First-principles data

Formula	Symmetry	Case	Functional	Remark	Result	lab value
Ni4InSb	No. 63	-	r2SCAN+rVV10	-	rigidity modulus 72 GPa; E 188 GPa	-
Ag2MgSiS4	No. 121	-	r2SCANh	without LO-TO splitting	maximum zone-center phonon frequency (no LO-TO splitting) 514 cm-1	-
InAsSe	Pbam	-	r2SCAN+rVV10	-	theoretical band gap 0.91 eV	-
zincblende BeO	-	-	DFT-r2SCAN	without LO-TO splitting	maximum zone-center phonon frequency (no LO-TO splitting) 722 cm-1	BeO (bromellite, P63mc): highest zone-centre phonon 1097 cm⁻¹ (Raman)
Sc6Ni16Si7	Fm-3m	(110) surface	DFT-r2SCAN	-	surface formation energy 2.00 J/m2	-
Sr3Sc4O9	No. 146	-	DFT-HSE06	-	volume 13.7 Å³ per atom	-
ZnBeSe2	No. 122	-	DFT-r2SCAN	-	density 4.87 g/cc; energy relative to the most stable decomposition products 10 meV/atom; cohesive energy of the solid 3.47 eV per atom	-
ZnBeTe2	No. 122	temperature: 300	DFT-HSE06	-	lattice thermal conductivity along the most conductive direction at 300 K from the Boltzmann transport equation with HSE06 16.47 W/mK; HSE06-BTE average κ_lat at 300 K with no isotope scattering 17.11 W/mK; four-phonon scattering fraction for heat-carrying phonons at 300 K (BTE, HSE06) 9.1 %; phonon mean free path at which the normalized cumulative κL reaches 0.5 (BTE with HSE06, T = 300 K) 189.4 nm; lattice thermal conductivity κa at 300 K (Boltzmann transport, HSE06 hybrid functional) 16.47 W/mK; lattice thermal conductivity κb at 300 K from HSE06 BTE calculations 16.47 W/mK	-